Task: estimate the r2SCAN result for orthorhombic Al₅LaMg₇ in Imm2.
Answer: cell volume per atom 20.9 Å3/atom

Task: estimate the anisotropic Eliashberg theory in r²SCAN result for CaAl3 in R-3m (spin-orbit: if heavy).
Answer: anisotropic Eliashberg Tc with the r2SCAN functional (incl. SOC correction, if any) 1.3 K